Calculated properties

| Compound | Symmetry | System | Functional | Remark | Result |
|---|---|---|---|---|---|
| monoclinic HfO2 | P21/c | interstitial C, net spin 0 μB at charge 0 and 1 μB at charge -1, in a metastable form at charge 0 | HSE06 hybrid DFT | one charge is never the lowest (negative U); the host also self-traps holes; such energies were too low in their lab check | photon energy of vertical emission on hole capture at charge -1, if radiative 2.22 eV; E_opt (vertical), hole photoionization to the valence band from charge 0 5.24 eV |
| diamond cubic Si | Fd-3m, cubic | Ti interstitial (Ti_i), net spin 2 μB at charge +2 and 3 μB at charge +1 | HSE06 hybrid DFT | this level is far from its measurements; such energies were too low in their lab check | vertical transition energy for radiative electron capture, initial charge state +2 0.95 eV; vertical excitation energy from the defect level to the CBM, initial charge state +1 1.07 eV; photon energy of vertical emission on hole capture at charge +1, if radiative 0.07 eV; E_opt (vertical), hole photoionization to the valence band from charge +2 0.19 eV |